amorphous indium gallium zinc oxide with an atomic ratio of In:Ga:Zn = 3:2:1, O atom (bonded to 2 Ga and 2 Zn; 2.93 Å from the defect) at interstitial H (charge -1; as H on metal; nearest metals Zn at 1.8 Å, In at 1.8 Å, In at 2.7 Å, Zn at 3.3 Å and Zn at 3.3 Å) by HSE06 on r²SCAN geometries (remark: such values missed their lab check; a learned potential made the glass; usually not the lowest form at this charge) => ¹⁷O quadrupolar coupling constant C_Q 4.07 MHz